Calculated properties

intermetallic Pt₇Ag₅ (space group C2/m, monoclinic), (001) surface, slab thickness = 13.7 Å by v2-sregTM -> DOS near EF (about ±0.2 eV) 0.616 states/eV per atom
ordered Hf₀.₅Zr₀.₅Ge (space group Pmc2₁, orthorhombic), (010) surface, slab thickness = 16.0 Å by DFT (r2SCAN) -> DOS near EF (about ±0.2 eV) 0.587 states/eV per atom